[LDA] ordered Sn₀.₅Ge₀.₅Se, two-dimensional crystal: E_vac − E_CBM = 4.26 eV